Calculated properties

| compound | symmetry | system | theory | electron effective mass [m_0] |
|---|---|---|---|---|
| YAl2N3 | Cmc21 | +2% axial strain along [010] at fixed cross-section | GGA-PBEsol | 0.59 |
| Ca2AsF | P-3m1 | - | r²SCAN | 0.18 |